clean Cu2O(111) surface, etch step CH2F2(g) → CH2F (on 1 Cu) + F (on 1 Cu), with the surface's Cu-Cu and Cu-Cu formed (CH2F2 breaking its C-F bond), 1.24 nm² cell by r2SCAN+rVV10 (remark: not checked against measurements; a higher saddle may lie on the way; the saddle covers only a later part of the step; the surface is metastable, as it has a lower form) -> activation energy E_a with respect to the adsorbed reactant state 1.23 eV, ΔE‡ measured from the separated reactants 0.82 eV, largest energy rise from any state to a later one on the reaction profile (overall barrier) 1.23 eV
AlI(CH3CH(CH2)CH3)2(ads) on Al-terminated ZrAl3(110) in the D0₂₃ structure by optB88-vdW//rev-vdW-DF2 (remark: the same calculation in rev-vdW-DF2 missed its lab check on binding energies; some starts fell apart, so it may be short-lived) -> ΔG_ads (harmonic approximation, 200 °C, 10 Pa) -0.17 eV, ΔG_ads (harmonic approximation, 300 °C, 10 Pa) 0.13 eV, ΔG_ads (harmonic approximation, 400 °C, 10 Pa) 0.43 eV
the gas-phase protolysis InCl2I + HI → InClI2 + HCl by transition-state theory with Eckart tunneling on PBE0-D3(BJ)//ωB97X-D3(BJ) (remark: the same calculation in ωB97M-V missed its lab check on rates; overstated, as the saddle lies below the reactants) -> log₁₀[k_∞(100 °C)/(cm³ molec⁻¹ s⁻¹)] -10.1, log₁₀[k_∞(200 °C)/(cm³ molec⁻¹ s⁻¹)] -10.7, log₁₀[k_∞(300 °C)/(cm³ molec⁻¹ s⁻¹)] -11.1, log₁₀[k_∞(400 °C)/(cm³ molec⁻¹ s⁻¹)] -11.4
cubic IrAl (No. 221), Pt diffusing by the vacancy mechanism, on Al's site, paired with a vacancy of Al by RPBE on r2SCAN geometries (remark: the same calculation in r2SCAN missed its lab check; may not be converged with the cell's size; an upper bound) -> diffusion activation energy at constant vacancy concentration 2.65 eV
bare nickel (100) facet, etch step CH3F(g) → CH3 (on 2 Ni) + F (on 2 Ni) (CH3F breaking its C-F bond), 0.96 nm² cell by r2SCAN+rVV10 (remark: not checked against measurements) -> adsorption energy before reaction (negative if bound) -0.41 eV, reaction energy from the separated reactants to the product -1.91 eV
fluorinated (-111) surface of monoclinic HfO2 with 18.3 F atoms per nm², reaction Hf* + 4 F* + 2 NH3(g) → Hf vacancy + HfF2(NH2)2(g) + 2 HF(g) at a top Hf atom (originally bonded to 6 F; already out on the surface, 6.3 Å from its lattice site), in a rebuilt form of the surface, 1.31 nm² cell by RPBE//r2SCAN+rVV10 (remark: r2SCAN+rVV10 missed its lab check on which materials etch; the surface has many rebuilt forms, and lower ones may exist; the surface is metastable, as it has a lower form) -> overall reaction energy, normalized per atom removed 3.31 eV
SiClN(CH3)2 surface species on ScSi(010) with Sc and Si in the topmost layer (axis lengths c < a < b) by rev-vdW-DF2 (remark: some starts fell apart, so it may be short-lived) -> shortest interfacial C–Sc bond, adsorbate C to surface Sc 2.69 Å, shortest interfacial N–Sc bond, adsorbate N to surface Sc 2.35 Å, nearest-neighbour distance from adsorbate Si to surface Si 2.52 Å, shortest interfacial Si–Sc bond, adsorbate Si to surface Sc 2.77 Å, maximum C-N bond length within the adsorbate 1.48 Å, d_N–Si of the adsorbed species 1.91 Å
cubic HfC (No. 225), Pd replacing Hf (PdHf), rich limits set by the pure elements or spontaneous vacancies, ignoring other compounds by PBEsol on r2SCAN geometries (remark: not checked against measurements) -> heat of solution of bulk palladium at the Hf-rich limit 4.64 eV, heat of solution of bulk palladium at the C-rich limit 3.42 eV
cubic In2O3, Ag replacing In (AgIn), charge -1, spin 1/2, on the In site with 6 O at a mean 2.19 Å, about C2 symmetry, nucleus: In with 6 O at 2.09 to 2.22 Å, 3.43 Å from the atom with the most spin, mean of 2 alike by PBEsol on HSE06 geometries -> ¹¹⁵In nuclear quadrupole coupling constant 145 MHz, spin-up minus spin-down electron count in the atom's Voronoi cell 0.000 electrons
the gas-phase silylation TaH3Cp2 + Si2H6 → TaH2(SiH3)Cp2 + SiH4 by PBE0-D3(BJ)//ωB97X-D3(BJ) (remark: not checked against measurements) -> ΔH_rxn at 298 K -40.0 kJ mol⁻¹
amorphous Al2O3 (bare surface), etch step *OH + *OH → *O + H2O(g) (H2O forming from OH and a neighbouring OH; once the site has reacted with 2 HF), at a site with one O that starts bonded to H at 0.97, Al at 1.86 and Al at 1.87 Å, whose 0.97 Å bond breaks, 1.11 nm² cell by r2SCAN+rVV10 (remark: not checked against measurements; includes a rearrangement after desorption; one patch of a glass that a learned potential made) -> E_des of the gaseous product 0.50 eV
β-Ga2O3, vacancy–Al defect pair (VO–AlGa), on the Ga site with 6 O neighbours at a mean 2.00 Å and the O site with 4 Ga neighbours at a mean 2.01 Å, net spin 0 μB at charge +2 and 1 μB at charge +1, in a metastable form at charge +1 by HISS (remark: one charge is never the lowest (negative U); it has rearranged away from the named sites; the pair isn't bound at some charges) -> generalised configuration coordinate offset ΔQ between the +2 and +1 charge states 3.07 amu^½ Å, largest atomic displacement between the +2 and +1 charge states 0.19 Å
H-terminated Ge(100)-(2×1) (one H per dimer atom), etch step F2(g) → 2 F (together on a further Ge), with the surface's Ge-Ge parted (the first reaction of F2 near the Ge-Ge dimer bond of (*Ge)2(*GeH)GeF), 1.28 nm² cell by r2SCAN+rVV10 (remark: its k-points omit Γ, so the gap may be too wide) -> E_HOMO − E_vac of the slab before reaction -5.22 eV, lowest unoccupied level of the slab relative to the vacuum level before reaction -3.83 eV
gaseous GaH3(AsH3), name: (arsine)trihydridogallium by binary-encounter-Bethe (BEB) theory on G0W0 levels//ωB97X-D3(BJ) (remark: not checked against measurements) -> electron ionization (EI) cross-section peak energy 64 eV
elementary step MoO2(acac)2(ads) → MoO(acac)2(ads) + O(ads) on Al-precovered Mo(110) (14.3 Al per nm²), 1.75 nm² cell, acac: acetylacetonate by optB88-vdW//rev-vdW-DF2 (remark: the same calculation in rev-vdW-DF2 missed its lab check on clean surfaces' barriers; no saddle, as the path falls straight to the products) -> top of the proposed energy profile, referenced to the adsorbed reactant 0.14 eV, E_max of the proposed path vs. gas-phase reactant -5.26 eV
Si–O bond cleavage in the silicon oxynitride cluster model Si(OH)3-OSi(NH2)3 by HF together with H3O⁺ in aqueous solution, 3 further explicit waters, etchant at 1 mol/L, its parts already together, associative path by PBE0-D3(BJ)/SMD//B3LYP-D4 (remark: this method missed its lab check) -> Gibbs energy of activation at 25 °C taken as the largest increase from the reactants or any preceding minimum 42.4 kJ mol⁻¹, log10 of the reaction rate per bond in 1/s from the Eyring equation at 25 °C with the preassociated etchant complex at 1 M 5.4